Computed values

TASK predicts that trigonal ZnSnSSe (space group P3m1, trigonal) has a harmonic average of the effective mass of holes over crystal directions of 0.523 m₀.